First-principles data

PET-MAD-S 1.6 (machine-learned potential) gives Zn2AsI (R-3m) (remark: without LO-TO splitting) a highest zone-center phonon of 146 cm-1.

SevenNet-l3i5 (machine-learned potential) gives AuCu2In (F-43m) (remark: without LO-TO splitting) a highest zone-center phonon of 141 cm-1.

DFT (PBE) predicts that cubic perovskite KMgH3 (+1.5% (001) biaxial strain) (remark: without LO-TO splitting) has a highest zone-center phonon of 1190 cm-1.

PET-MAD-S 1.6 (machine-learned potential) gives Pb2GaVO6 (P4/mmm) (remark: without LO-TO splitting) a highest zone-center phonon of 693 cm-1.

PET-MAD-S 1.6 (machine-learned potential) gives Tl2CS (R-3m) (remark: without LO-TO splitting) a highest zone-center phonon of 339 cm-1.

MACE-MPA-0 (machine-learned potential) predicts that ordered ZnSi0.5Ge0.5As2 (Pc) (remark: without LO-TO splitting) has a highest zone-center phonon of 362 cm-1.

PET-OMat-S (machine-learned potential) gives Hf2SiN3 (C2/m) (remark: without LO-TO splitting) a highest zone-center phonon of 665 cm-1.

DFT (PBEsol) predicts that RuPt (P4/mmm) (+1.6% (001) biaxial strain) (remark: without LO-TO splitting) has a highest zone-center phonon of 205 cm-1.